Computed values

crystal; system; method; remark; result
a free-standing (101) film of 8 cation layers cut from polar orthorhombic (Pca21) ZrO2; polar axis c, with 1 H2O taken up on each face and 1 × (H⁺ taken off on the positive face and H⁺ added on the negative face) per 37 Å² cell; r2SCAN+rVV10; not checked against measurements; "mean cation–anion bond length in cation layer 1 (numbered from the positively polarized face) 2.085 angstrom; mean cation–anion bond length in cation layer 2 (numbered from the positively polarized face) 2.175 angstrom; mean cation–anion bond length in cation layer 3 (numbered from the positively polarized face) 2.160 angstrom; mean cation–anion bond length in cation layer 4 (numbered from the positively polarized face) 2.150 angstrom; mean cation–anion bond length in cation layer 5 (numbered from the positively polarized face) 2.149 angstrom; mean cation–anion bond length in cation layer 6 (numbered from the positively polarized face) 2.148 angstrom"
unsupported (111) nanosheet comprising 5 cationic layers of m-Hf₀.₅Zr₀.₅O₂ (P21/c); Hf and Zr ordered in alternating planes, 1 × (O → 2 Cl) per face per 49 Å² surface cell; r2SCAN+rVV10; not checked against measurements; "⟨d_bond⟩ in cation layer 1 from the surface (both faces averaged) 2.169 angstrom; ⟨d_bond⟩ in cation layer 2 from the surface (both faces averaged) 2.135 angstrom; ⟨d_bond⟩ in cation layer 3 from the surface (both faces averaged) 2.134 angstrom"
unsupported (011) nanosheet comprising 8 cationic layers of m-HfO₂ (P21/c); 1 O_ads (peroxide)/37 Å² on each face; r2SCAN+rVV10; not checked against measurements; "⟨d_bond⟩ in cation layer 1 from the surface (both faces averaged) 2.067 angstrom; ⟨d_bond⟩ in cation layer 2 from the surface (both faces averaged) 2.118 angstrom; ⟨d_bond⟩ in cation layer 3 from the surface (both faces averaged) 2.126 angstrom; ⟨d_bond⟩ in cation layer 4 from the surface (both faces averaged) 2.127 angstrom"
freestanding (100)-oriented rutile TiO₂ (P42/mnm) film 6 cation layers thick; 2×2 supercell, 1 H₂O adsorbed on each surface per 54 Å² cell; r2SCAN+rVV10; not checked against measurements; "⟨d_bond⟩ in cation layer 1 from the surface (both faces averaged) 1.898 angstrom; ⟨d_bond⟩ in cation layer 2 from the surface (both faces averaged) 1.940 angstrom; ⟨d_bond⟩ in cation layer 3 from the surface (both faces averaged) 1.949 angstrom"